DFT results

HISS predicts that Hf at the La position in hexagonal La₂O₃ (P3̄m1) (net spin 1 μB at charge 0 and 0 μB at charge -1, in a metastable form at charge 0) (remark: one charge is never the lowest (negative U); this method missed its lab check) has a transition level above valence band (0/-1) of 5.50 eV and a transition level below conduction band (0/-1) of 0.40 eV.

RPBE//rev-vdW-DF2 gives the reaction CHCHCHC* → CHCHC* + CH* on Mo/Si-terminated tetragonal MoSi2(110) an activation barrier from the adsorbed reactant of 1.44 eV.

ωB97M-V//r²SCAN+rVV10 predicts that the reaction Al(OiPr)* + F* + iPrOH(g) → Al(OiPr)2* + HF(g) at the added Al atom (originally bonded to 5 F) on AlF₃/α-AlF₃(011̄2) with one AlF₃ unit added (1.92 nm² cell) (remark: not checked against measurements) has a reaction energy of the ligand's uptake of -0.18 eV.

DFT-r2SCAN gives B at the Si position in N₂OSi₂ (Cmc2₁) (net spin 2 μB at charge +1 and 1 μB at charge 0) (remark: one charge would lose its carrier to a band; such energies were too low in their lab check) a vertical emission energy if radiative (electron capture at charge +1) of 5.27 eV and a vertical photoionization energy (hole release from charge +1) of 0.36 eV.